Q: What does PBEsol give for the (10-10) face of MoN (No. 194) (12.3 Å film)?
A: The ⟨dNN⟩ is 2.116 Å, the extent of the slab's atomic coordinates along the surface normal is 11.20 Å and the shortest interatomic distance is 2.082 Å.

Task: estimate the PBE result for scheelite-type MoBaO₄.
Answer: static relative permittivity 10.0
In experiments on it, the static permittivity is 9.3 (ceramic, microwave frequency).

Task: estimate the LDA result for the (11-20) face of GaN (No. 166) (4.7 Å film).
Answer: workfunction 4.51 eV
When GaN (P63mc) is measured, the work function is 4.1 eV.

Task: estimate the PBE+D3 result for the (110) face of AgNaO (No. 139) (19.9 Å film) (remark: doubtful: it includes the strain energy of another functional's geometry).
Answer: E_surf 0.59 J/m²

Task: estimate the TPSS result for the (11-20) face of PtK₂C₂ (No. 164) (5.1 Å film) (remark: doubtful: it includes the strain energy of another functional's geometry).
Answer: E_surf 0.26 J/m²

Task: estimate the WC result for a 2D sheet of PtMnSe₃S (remark: doubtful).
Answer: E_vac − E_VBM 5.62 eV

Q: What does PBE give for a scandium substitutional on titanium in PtTiS₂Se₂ (No. 164) (1 in 4)?
A: The DOS within ~0.4 eV of EF is 0.235 states/eV per atom.

Task: estimate the PBE result for a neutral W vacancy in NbWSe2Te2 (P3m1) (24-atom cell).
Answer: DOS within ~0.4 eV of EF 0.653 states/eV per atom

Task: estimate the HSE06@PBE result for SnGeO₄ (No. 65).
Answer: calculated lowest direct band-gap energy E_dir 2.381 eV

Task: estimate the PBE+D3(BJ) result for a 2D sheet of PtHfSSe₃ (No. 6) (1 layer).
Answer: electron effective mass m* 0.42 m_0

Q: What does PBE give for a neutral O vacancy (next to 1 Ti) in Pb2ZrTiO6 (I4mm) (30-atom cell, from the pure elements)?
A: The E_form is 5.10 eV.

Task: estimate the PBEsol result for the (110) face of ZnBeO₂ (No. 122) (4.5 Å film).
Answer: E_surf 1.27 J/m²